Within r2SCAN, ZnO (P63mc) (wurtzite structure, under a constant hydrostatic tension of 2 GPa, in shear on (0001) along [1-100], other stresses relaxed, stress and strain counted from the hydrostatic state) is found to have a relative volume change at 21% shear strain of -2.1 %, a relative volume change at 24.5% shear strain of -2.9 %, a relative volume change at 28% shear strain of -3.8 %, a relative volume change at 31.5% shear strain of -4.8 %, a relative volume change at 33.3% shear strain of -5.4 % and a relative volume change at 35% shear strain of -5.9 %. SiC (F-43m) (in uniaxial strain normal to (110), lateral lattice held) was studied in r2SCAN, where its volume strain ε_V in tension at ε = 18% equals 18.0 %, its volume strain ε_V in tension at ε = 21% equals 21.0 %, its volume strain ε_V in tension at ε = 24% equals 24.0 %, its volume strain ε_V in tension at ε = 27% equals 27.0 %, its volume strain ε_V in tension at ε = 30% equals 30.0 % and its volume strain ε_V in tension at ε = 33% equals 33.0 %. TiAl (P4/mmm) (L1₀, (001)[110] shear, other stresses relaxed) was studied in r2SCAN (remark: run without spin, though a magnetic state lies lower at the highest stress; past the first instability in r2SCAN), where its relative volume change at 21% shear strain equals 3.4 %, its relative volume change at 24.5% shear strain equals 4.2 % and its relative volume change at 28% shear strain equals 5.0 %. Within r2SCAN, a periodically ordered alloy containing 1 Os_W per 16 W lattice sites in W (Im3̄m) (neutral W₁₅Os supercell, space group Pm-3m, uniaxial tension along [100], transverse stresses relaxed) is found to have a volume strain ε_V in tension at ε = 15% of 4.5 %. BaSnO3 (Pm-3m) (cubic perovskite structure, in tension along [100], other stresses relaxed) was studied in r2SCAN (remark: past the first instability in r2SCAN), where its volume strain ε_V in tension at ε = 22.5% equals 13.9 %, its volume strain ε_V in tension at ε = 25% equals 15.7 %, its volume strain ε_V in tension at ε = 27.5% equals 17.4 % and its volume strain ε_V in tension at ε = 30% equals 19.3 %. Within r2SCAN, Nb (Im3̄m) (under uniaxial tension along [111], all other stress components relaxed) is found to have a volume strain ε_V in tension at ε = 10% of 1.6 %, a volume strain ε_V in tension at ε = 12.5% of 2.6 %, a volume strain ε_V in tension at ε = 15% of 3.7 %, a volume strain ε_V in tension at ε = 17.5% of 4.8 %, a volume strain ε_V in tension at ε = 20% of 6.0 % and a volume strain ε_V in tension at ε = 22.5% of 7.3 %. HfC (Fm-3m) (in tension along [111], other stresses relaxed) was studied in r2SCAN (remark: past the first instability in r2SCAN), where its volume strain ε_V in tension at ε = 17.5% equals 12.2 %, its volume strain ε_V in tension at ε = 20% equals 13.9 %, its volume strain ε_V in tension at ε = 22.5% equals 15.5 %, its volume strain ε_V in tension at ε = 25% equals 17.2 %, its volume strain ε_V in tension at ε = 27.5% equals 18.9 % and its volume strain ε_V in tension at ε = 30% equals 20.6 %. Within r2SCAN, NbN (Fm3̄m) (under uniaxial strain perpendicular to (111), in-plane lattice parameters fixed) (remark: in r2SCAN the structure is unstable, or nearly so, even before it's strained) is found to have a volume strain ε_V in tension at ε = 36% of 36.0 %, a volume strain ε_V in tension at ε = 39% of 39.0 %, a volume strain ε_V in tension at ε = 42% of 42.0 %, a volume strain ε_V in tension at ε = 45% of 45.0 %, a volume strain ε_V in tension at ε = 48% of 48.0 % and a volume strain ε_V in tension at ε = 51% of 51.0 %.